DFT results

La2CoGaO6 (No. 148) by r2SCAN+U shifted to the HSE06 gap -> E_onset (direct absorption, α = 1/μm) 4.00 eV, computed absorption onset relative to the band gap 0.32 eV, E_onset (direct absorption, α = 10/μm) 4.46 eV, optical absorption coefficient for vertical transitions at a wavelength of 589 nm 0.00 per μm, η_max of an ideal 0.5 μm thick solar cell (direct transitions only) 0.1 %
BaCr2PaO8 (P-1) by r2SCAN+U -> electron mass 20° off the ab-plane normal 15 m_0